r2SCAN meta-GGA predicts that SnRh2Ca (P4/mmm) has a shortest Ca–Rh bond length of 2.83 Å and a shortest Rh–Sn bond length of 2.83 Å.

r2SCAN+rVV10 predicts that C12H10Cu3N36O2 (P-1) has a shortest O–H bond length of 0.97 Å, a shortest N–H bond length of 1.02 Å, a first-neighbor distance r(N–N) of 1.30 Å, a shortest C–N bond length of 1.32 Å and a shortest Cu–N bond length of 1.92 Å.